F on the O site next to Mg on the Hf site (F_O–Mg_Hf) in baddeleyite-type HfO2 (charge 0, spin 1/2, on the O site with 3 Hf at a mean 2.08 Å, about C1 symmetry, nucleus: O with 3 Hf at 2.04 to 2.18 Å, 2.64 Å from the atom with the most spin) was studied in DD-PBE0 on HSE06 geometries (remark: this charge is never the stable one), where its ¹⁷O Fermi contact term equals -13.4 MHz, its electron–nuclear dipolar coupling constant T for ¹⁷O (A∥ = A_iso + 2T) equals -11.4 MHz and its local spin population from Voronoi analysis equals 0.065 electrons.

A Zn atom (neighbours O at 1.90, 1.93 and 2.01 Å; H at 1.82 Å; nearest metal Zn at 2.85 Å; 1.82 Å from the defect) at an O vacancy holding one H (charge +1; as H on metal; the missing O was bonded to 2 In and 2 Zn; nearest metals Zn at 2.0 Å, In at 2.2 Å, Zn at 2.3 Å, In at 2.4 Å and In at 2.8 Å) in amorphous InZnO_x (In/Zn = 1/5) was studied in LAK on r²SCAN geometries (remark: such values missed their lab check; a learned potential made the glass), where its C_Q(⁶⁷Zn) equals -26.1 MHz and its η (EFG) equals 0.48.

Within rev-vdW-DF2, the reaction HfHCp(NH)Cl* → HfHCp(NH)* + Cl* on Hf/N-terminated HfN(100) (remark: this method puts whole depositions too far uphill) is found to have a reaction energy with each species adsorbed separately of -0.01 eV.

An interstitial C atom (C_i) in ordered AlSb0.125As0.875 (No. 216) (alloy with an ordered atomic arrangement) was studied in DFT (r2SCAN), where its Bader charge on C for defect charge state q = +1 equals -1.78 e, its Bader charge on C for defect charge state q = 0 equals -1.77 e, its Bader charge on C for defect charge state q = -1 equals -2.33 e and its Bader charge on C for defect charge state q = -2 equals -2.42 e.

The etch step (*N)(*O)2SiF + H2O(g) → (*N)(*O)SiF(OH) + *OH (H2O breaking the Si-O back bond) on amorphous Si2N2O surface with 1.7 NH2/nm², 3.4 OH/nm² and 3.4 NH/nm² (initial d(Si–F) = 1.59 Å, d(Si–O) = 1.62 and 1.62 Å, d(Si–N) = 1.70 Å at the reacting Si, cleaved bond 1.62 Å, cell area 1.18 nm²) was studied in transition-state theory on r²SCAN+rVV10 (remark: this method missed its lab check on barriers; its edge-sharing tetrahedra may be unusually reactive; one patch of a glass that a learned potential made; one site of one small amorphous model; the surface is metastable, as it has a lower form), where its log10 of the reaction rate per free site in s⁻¹ from the gas phase at 1 Torr and 250 °C equals -4.6, its log10 of the reaction rate per free site in s⁻¹ from the gas phase at 1 Torr and 600 °C equals -1.8, its log10 of the rate constant in s⁻¹ for passage from the adsorbed state through the TS at 25 °C equals -11.8, its log10 of the rate constant in s⁻¹ for passage from the adsorbed state through the TS at 250 °C equals -1.3 and its log10 of the rate constant in s⁻¹ for passage from the adsorbed state through the TS at 600 °C equals 4.3.

ZnO (P63mc) with Mo on 1.39% of the Zn sites (5.9×10²⁰ cm⁻³) (periodic array of neutral dopants, at the undoped r2SCAN lattice, site symmetry 3m, no spin-orbit coupling) was studied in LAK on r²SCAN geometries (remark: not checked against measurements), where its computed majority-channel Mo d gap-level centroid, E − E_VBM equals 0.67 eV, its computed bottom edge of the Mo d level (majority spin) in the gap relative to the VBM equals 0.66 eV, its computed E_top(Mo d, majority spin, in gap) − E_VBM equals 0.67 eV, its filling fraction of the majority-spin Mo d state in the bandgap equals 100 % and its PDOS weight on Mo of the majority-spin Mo-d in-gap state equals 68 %.

Within ωB97M-V/SMD//B3LYP-D4, TS2 of the H2O2-mediated In-O bond cleavage in water for the In2O3 model cluster In(OH)F(H2O)-OIn(OH)2(H2O), with no O-O cleavage in H2O2 (3 further explicit waters, etchant at 1 mol/L, a path on which the metal first binds the new group; at this point: In-O breaks) is found to have a Wiberg bond index of the In–O bond to the leaving group of 0.07, an IAO atomic charge at the In centre of 1.62 e and a leaving O atom charge (IAO) of -0.91 e.

The reaction Si-H + HBr → Si-Br + H2 of one molecule with one Si-H bond in amorphous hydrogenated silicon with 10 at.% hydrogen content (simulated as H12Si108) (single 1.49 Å Si–H bond, a low-TS choice, attacked Si with r(Si–H) = 1.49 Å and r(Si–Si) = 2.32, 2.32, 2.35 Å, leaving H linked to 1 Si) was studied in r²SCAN+rVV10 (remark: barely checked against measurements; a learned potential made the glass; other bonds change too; some cells of the glass have a lower form; probably about 0.2 eV too low, to judge by coupled cluster on molecules; the highest of 3 saddles; a higher saddle may lie on the way), where its ETS (vs. free gas + empty glass) equals 0.06 eV.

an adlayer of MeCp on Al-terminated D023-ZrAl3(110) (2.45 nm² cell) was studied in r²SCAN+rVV10//rev-vdW-DF2 (remark: not checked against measurements), where its adsorbate formation energy averaged over the layer, 0.4 nm⁻², with chemical potentials set by CH4(g) and H2(g) equals 6.09 eV, its adsorbate formation energy averaged over the layer, 0.8 nm⁻², with chemical potentials set by CH4(g) and H2(g) equals 6.14 eV, its adsorbate formation energy averaged over the layer, 1.2 nm⁻², with chemical potentials set by CH4(g) and H2(g) equals 6.12 eV, its adsorbate formation energy averaged over the layer, 1.6 nm⁻², with chemical potentials set by CH4(g) and H2(g) equals 6.13 eV, its adsorbate formation energy averaged over the layer, 2.0 nm⁻², with chemical potentials set by CH4(g) and H2(g) equals 6.14 eV and its adsorbate formation energy averaged over the layer, 2.4 nm⁻², with chemical potentials set by CH4(g) and H2(g) equals 6.21 eV.

Within optB88-vdW//rev-vdW-DF2, CHC(O)CHC(O)O* + O* -> CC(O)CHC(O)O* + OH* on Pt (111) (remark: the same calculation in rev-vdW-DF2 missed its lab check) is found to have a transition-state energy relative to the separately adsorbed reactants of 1.51 eV.

Ar trapped at a vacancy of Si in CoSi2 (Fm-3m) was studied in r²SCAN+rVV10 on rescaled r²SCAN geometries (remark: not checked against measurements), where its log10 of the vacancy concentration per host atom required to trap 50% of the Ar at 100 °C equals -29.4, its log10 of the vacancy concentration per host atom required to trap 50% of the Ar at 400 °C equals -16.2 and its log10 of the vacancy concentration per host atom required to trap 50% of the Ar at 800 °C equals -10.1.

The reaction B(C2H5)3(g) → B(C2H5)2* + C2H5* (dissociative adsorption; B(C2H5)2 goes to the Ga adatom and C2H5 to the Ga rest atom) at an adatom and the nearest rest atom (bare Ga and bare Ga) on clean GaN(0001)-(2×2) with Ga adatoms (A = 1.05 nm² per surface cell) was studied in RPBE//r²SCAN+rVV10 (remark: r2SCAN+rVV10 missed its lab check on barriers), where its transition-state energy relative to the adsorbed state equals 0.80 eV, its relative energy of the transition state (zero = separated reactants) equals 1.62 eV, its reverse barrier equals 0.47 eV and its max(Ej − Ei) over all states i and later states j of the reaction path equals 1.62 eV.

Within rev-vdW-DF2, the elementary reaction *Al(Me-amd)(CH3)2 → *Al(Me-amd)(CH3) + *CH3 on RuAl(110) (Al/Ru termination) (Me-amd: N,N'-dimethylacetamidinate) (remark: this method missed its lab check) is found to have an activation energy from the adsorbed reactant of 0.17 eV and an Ea,app (from the gas-phase reactant) of -1.92 eV.

Within DD-PBE0 on HSE06 geometries, Os on the In site (Os_In) in bixbyite In2O3 (No. 206) (charge +2, spin 3/2, on the In site with 6 O at a mean 2.18 Å, about S6 symmetry, nucleus: In with 6 O at 2.10 to 2.33 Å, 3.37 Å from the atom with the most spin, mean of 6 alike) is found to have a NQCC of ¹¹⁵In of 178 MHz and a local spin population from Voronoi analysis of 0.012 electrons.

nitrogen substituting for oxygen near the interface of amorphous HfO2 on amorphous In3GaZn2O8 (6.4 Å from interface 1 in a-In3GaZn2O8, coordinated by 1 Ga, 2 In and 1 Zn) was studied in TASK (remark: one site in one model; the glass itself may hold the carrier; includes a wider rearrangement of the stack; not converged with the cell's size; its depth differs with its charge; the same calculation in HSE06 missed its lab check), where its trap energy ET − EV for the +5/+4 transition, with respect to the a-In3GaZn2O8 valence band equals 0.29 eV and its trap energy ET − EV for the +4/+2 transition, with respect to the a-In3GaZn2O8 valence band equals 0.32 eV.

Within DFT (PBEsol), hydrogen interstitial at an ⟨a⟩ edge dislocation with {10-10} glide plane in Zr (No. 194) (dislocation with 1/3⟨11-20⟩ Burgers vector on the (1-100) slip plane, line sense along [0001], supercell length 10.2 Å per defect along the line) is found to have a nearest-neighbor distance of H in the bulk of 2.00 Å and a Löwdin charge of H in the bulk of -0.14 e.

An O atom (bonded to 1 Ga and 2 Zn; 3.01 Å from the defect) at an O vacancy (charge +2; the missing O was bonded to 2 In and 2 Zn; nearest metals Zn at 1.8 Å, In at 2.3 Å, In at 2.3 Å, Zn at 2.8 Å and Ga at 3.3 Å) in a-In–Ga–Zn–O with cation ratio In:Ga:Zn = 1:1:2 was studied in LAK on r²SCAN geometries (remark: such values missed their lab check; a learned potential made the glass; the sign means little, as η is near 1), where its C_Q(¹⁷O) equals 3.33 MHz.

Within HSE06 on r²SCAN geometries, an O atom (bonded to 3 Ga; 3.69 Å from the defect) at interstitial H (charge -1; as a hydroxyl; nearest metals Ga at 2.5 Å, Zn at 2.5 Å, Ga at 2.6 Å, Ga at 2.7 Å and Ga at 2.9 Å) in amorphous Ga-Zn oxide (Ga:Zn = 5:1) (remark: such values missed their lab check; a learned potential made the glass; metals trap two of the electrons) is found to have a C_Q(¹⁷O) of 5.74 MHz.

A Cl atom (in Cl3Nb; bonded to Nb; accepting an H bond from O; Cl-Nb 2.37 Å) of the adsorbed product of the step O-H* + O-NbCl4* → (O)2NbCl3* + HCl (earlier: NbCl5 binds at O-H and loses Cl as HCl) on a-SiO2 functionalized with OH at 4.1 groups/nm² (adsorbed at a surface density of 0.69 × 10¹⁴ per cm²) was studied in r²SCAN+rVV10 (remark: one small patch, and a learned potential made the glass; the surface is metastable, as it has a lower form; the product may have lower forms), where its r(H···A) as hydrogen-bond acceptor from O–H equals 2.58 Å and its height along the surface normal, measured from the adsorbate-free slab's topmost heavy atom equals 2.0 Å.

Within r²SCAN+rVV10, a freestanding ZrO2 membrane with (101) faces and 6 cation layers, derived from the tetragonal P42/nmc polymorph (indexed on a 3.6 × 3.6 × 5.2 Å cell, with 2 H2O taken up on each face, doped with 1 Si for Zr per 45 Å² cell, dopants in the outermost cation layer) (remark: not checked against measurements; sensitive to the arrangement of H; the k-mesh can miss a band edge) is found to have an ionisation potential of the dopant-side surface of 6.62 eV, an energy from the valence band maximum to the vacuum level at the far face of 6.54 eV, an EA (surface nearest the dopants) of 2.36 eV, an electron affinity Eea of the film face away from the dopants of 2.27 eV and a computed VBM–CBM gap (counting any surface states) of 4.26 eV.

Within r²SCAN+rVV10, the reaction O-Ta(NMe2)4* + H2O → O-Ta(NMe2)3(OH)* + HNMe2 (co-reactant's ligand exchange; following O-H* + Ta(NMe2)5 → O-Ta(NMe2)4* + HNMe2; the grafted Ta is bonded to two O of the surface) on hydroxylated ZrO2(001) of the monoclinic phase, with 7.5 bridging OH groups per nm² (in-plane supercell area of 1.07 nm²) (remark: the saddle covers only a later part of the step) is found to have a TS bond length of the new Ta-O bond of 2.17 Å, a TS bond length of the new H-O bond of 1.26 Å, a TS bond length of the new H-N bond of 1.02 Å, a transition-state O-H bond length, shorter of the two bonds broken of 1.17 Å, an interatomic O-H distance at the TS for the longer of two bonds that break of 2.38 Å and a TS bond length of the scissile Zr-N bond of 3.79 Å.

Within rev-vdW-DF2//r²SCAN+rVV10, the etch reaction CaO(s) + 2 HCOOH(g) → Ca(HCOO)2(g) + H2O(g) of bulk CaO (Fm-3m) (remark: only r2SCAN+rVV10 has a lab check's verdict) is found to have an energy change of the overall reaction per etched atom of 0.52 eV.

ZrO2 in the polar orthorhombic Pca2_1 structure with Y replacing 3.12% and Gd replacing 3.12% of the cations, charge-balanced by vacancies on 1.56% of the O sites (unstressed, one Zr30YGdO63 SQS, +P to −P along the lowest unconstrained path located, 32 f.u. switched) was studied in HSE06 on r²SCAN+rVV10 geometries (remark: not checked against measurements), where its ferroelectric switching barrier equals 27.9 meV per formula unit.

An O atom (bonded to 3 In and 1 Zn; to 4 In and 1 Zn without the defect; 3.62 Å from the defect) at an O vacancy holding one H (charge -1; as H on metal; the missing O was bonded to 4 In; nearest metals In at 1.9 Å, In at 2.0 Å, In at 2.3 Å, In at 2.9 Å and Zn at 3.7 Å) in amorphous InZnO_x (In/Zn = 5/1) was studied in DFT (r2SCAN) (remark: such values missed their lab check; a learned potential made the glass; it may ionize in a larger cell; metals trap two of the electrons, and in HSE06 such forms are almost never as stable as charge +1), where its C_Q(¹⁷O) equals -1.40 MHz and its η (EFG) equals 0.45.

Within r²SCAN on HSE06 geometries, a substitutional Cr dopant (Cr_Ge) in diamond-cubic Ge (at the measured lattice, charge 0, spin 1, about Td symmetry, nucleus: Cr with 4 Ge at 2.47 to 2.48 Å, part of the defect and with the most spin) (remark: may be spin-contaminated) is found to have a local spin population from Voronoi analysis of 3.273 electrons.

A surface Zn atom (bonded to 4 O; 1.1 Å below the adsorbate-free surface's top heavy atom; one of 3 alike) beside reacted AlCl3 (split into AlCl2 (on O and Zn) and Cl (on Zn)) on hydroxylated wurtzite ZnO(0001), with 5.6 bridging OH per nm² (coverage 0.92 per nm²) was studied in PBEsol ΔSCF on r²SCAN+rVV10 geometries (remark: its lab check passed, but had no case like this; the slab has an unscreened polarization field; the slab's own field lowers the top's lines by roughly 0.2 eV against the substrate's; its calibration, in a metal, may not carry over; other products may be lower), where its binding energy Eb of the zinc 2p3/2 level with respect to the vacuum level of the surface without adsorbates (calibrated to one measured line) equals 1024.45 eV.

An isolated 0.74 nm thick (111) slab of Mo3Si (No. 223) (11 atomic planes, top and bottom surfaces terminated by silicon) was studied in DFT (r2SCAN) (remark: not checked against measurements), where its energy per atom relative to the bulk crystal at 0 K (excess atoms referenced to diamond-structure Si) equals 0.662 eV atom⁻¹ and its excess energy normalized by nominal surface area (T = 0 K, extra atoms referred to diamond-phase Si) equals 2.69 J/m2.

Within harmonic transition-state theory on rev-vdW-DF2, conversion of the ring species cyclo[CH(O)CH2CH2CHCHCH2CH2CH]* to cyclo[CCH(O)CH2CH2CHCHCH2CH2]* with release of H* onto Ir(100) (remark: this method missed its lab check on barriers; no saddle was found on the path) is found to have a log₁₀ of the forward rate constant kf (s⁻¹) at 200 °C of 13.0, a log₁₀ of the forward rate constant kf (s⁻¹) at 300 °C of 13.1, a log₁₀ of the forward rate constant kf (s⁻¹) at 400 °C of 13.1 and a log10 of the reverse rate constant in s⁻¹ at 300 °C, per site at unit coverages of 3.7.

SiH3CH3_ad → CH3_ad + SiH3_ad on Br-precovered NbSi2(10-12) (Si-term., 6.5 Br_ad/nm²) (in-plane cell area 1.53 nm²) was studied in RPBE//rev-vdW-DF2 (remark: not checked against measurements; the surface itself rearranges; an adsorbed state may be short-lived), where its reaction energy with each species adsorbed separately equals 1.02 eV.

hydrogen transfer to the surface (SiH2I2* → SiHI2* + H*) on Si-terminated C54-TiSi2(111) with an initial F adatom density of 15.4 nm⁻² (in-plane cell area 1.36 nm²) was studied in harmonic transition-state theory on r²SCAN+rVV10//rev-vdW-DF2 (remark: the same calculation in rev-vdW-DF2 missed its lab check on clean surfaces' barriers; the surface itself rearranges; the layer rearranges into a lower form than its reference; the layer has a lower arrangement that the search missed; counts from the reactant's rearranged layer; the top may be too high, as its layer is in a higher form than the reactant's; may include a further rebuilding of the surface), where its log₁₀ of the forward rate constant kf (s⁻¹) at 200 °C equals 0.0, its log₁₀ of the forward rate constant kf (s⁻¹) at 300 °C equals 2.3 and its log₁₀ of the forward rate constant kf (s⁻¹) at 400 °C equals 3.9.

Within RPBE//rev-vdW-DF2, cyclo[C(CH3)(SiCl)CHCHCHCH]* on Si-terminated HfSi(210) (b < c < a setting) (remark: the same calculation in rev-vdW-DF2 missed its lab check; some starts fell apart, so it may be short-lived) is found to have a formation energy ΔEf with respect to gaseous CH4, SiH4, HCl and H2 of 6.22 eV.

Within DFT-LDA, wurtzite ZnO containing 8.33 at.% cadmium relative to total cations ((0001) film, -2% epitaxial strain, one Zn44Cd4O48 SQS supercell) (remark: not checked against measurements) is found to have an a-axis lattice parameter of 3.153 Å and a unit-cell edge c of 5.300 Å.